Y4BTe3 [Cmmm] by r2SCAN+rVV10 -> average volume per atom 26.9 Å^3/atom
C$_{18}$H$_{12}$Cl$_{2}$MnN$_{6}$ [P-1] by r2SCAN+rVV10 -> C–H nearest-neighbor distance 1.08 angstrom, C–N nearest-neighbor distance 1.32 angstrom, Mn–N nearest-neighbor distance 2.15 angstrom, Mn–Cl nearest-neighbor distance 2.32 angstrom
Cu$_{2}$SiTe$_{4}$ [P-42m] by r2SCAN+rVV10 -> number of 3d electrons per copper atom in filled states 9.7, normalized first moment of the occupied Cu 3d projected density of states about E$_{F}$ -2.69 eV, number of 3p electrons per silicon atom in filled states 2.5, number of 5s electrons per tellurium atom in filled states 1.8, normalized first moment of the occupied Te 5s projected density of states about E$_{F}$ -11.26 eV, number of 5p electrons per tellurium atom in filled states 4.4
CoKS$_{2}$ [P-3m1] by DFT-r2SCAN -> Co–S nearest-neighbor distance 2.31 angstrom, K–S nearest-neighbor distance 3.11 angstrom